Simulation summary

* ZnK₄As₂ (R-3m): HSE theoretical min. direct gap 1.44 eV
* antiperovskite SnSr₃O (Pm-3m): r²SCAN V/N 27.3 Å³ per atom
* Cs2GeBr2F4 (I4/mmm): r2SCAN+rVV10 ω_max(Γ) without LO-TO splitting 576 cm⁻¹, frequency of the most intense Raman mode in the 120–400 cm⁻¹ range 172 cm⁻¹, dS/dΩ of the strongest Raman line within 120–400 cm⁻¹ 215.6 10⁻⁹ per cm and steradian, combined scattering efficiency of all Raman peaks from 120 to 400 cm⁻¹ (longitudinal optical phonons omitted) 229.8 10⁻⁹ per cm and steradian, peak area of the strongest Raman mode in the 120–400 cm⁻¹ region normalized to the area of the entire spectrum 62 %
* Al₆TiSc (Fm-3m): linear response in PBEsol dimensionless e-ph coupling constant 0.25